Crystal & Symmetry & Functional & Calculated electronic band gap [eV] \\
\hline
HfZrTiTe3Se3 & Cm & r²SCAN+rVV10 & 0.0 \\